Computed values

Q: What does RPBE+D4 give for lattice diffusion of C in Cu (remark: the same calculation in r2SCAN missed its lab check)?
A: The Em of interstitial C is 1.23 eV.